| compound | system | method | remark | specific resistance added to the clean boundary's [fΩ m²] | specific resistance [fΩ m²] | mean electron reflection probability [%] | Landauer conductance per area [×10¹⁵ S/m²] |
|---|---|---|---|---|---|---|---|
| oxygen as an impurity at the Σ = 11 (332) symmetrical tilt boundary about [1-10] in b.c.c. molybdenum | interstitially segregated, 1.07 solute atoms per square nanometre | LAK + Landauer transport | the same calculation in r2SCAN missed its lab check on pure metals' clean boundaries; may not be converged | 0.024 | 0.981 | 53.2 | 0.5419 |
| fcc Cu Σ3(111)[1-10] symmetric tilt GB (coherent twin) with Ta solute | Cu-site substitution, solute areal density 6.02 nm⁻² | LAK + Landauer transport | the same calculation in r2SCAN missed its lab check on pure metals' clean boundaries; the solute hardly binds there; the solute's site lies off the boundary plane; may not be converged | 1.12 | 1.14 | 56.1 | 0.4904 |
| W at the symmetric (11-22)[1-100] tilt GB in Ru (hcp) | Ru-site substitution, solute areal density 1.06 nm⁻² | r²SCAN + Landauer transport | this method missed its lab check on pure metals' clean boundaries; may not be converged | 0.039 | 0.431 | 42.0 | 0.9747 |
| interstitial C at the Σ5 (210)[001] symmetric tilt grain boundary in CsCl-type NiAl | 1.36 solute atoms per nm² | r²SCAN + Landauer transport | this method missed its lab check on pure metals' clean boundaries; may not be converged | -0.055 | 0.762 | 43.7 | 0.5730 |